HISS run on an O vacancy near the interface of amorphous HfO2 on amorphous In2O3, 6.5 Å into the amorphous In2O3 from interface 1, at a site bonded to 4 In (remark: one site in one model; one charge is only metastable; the glass itself may hold the carrier; a charge may be bound only by the small cell; the same calculation in HSE06 missed its lab check) finished: +1/0 CTL referenced to the VBM of amorphous In2O3 = 3.11 eV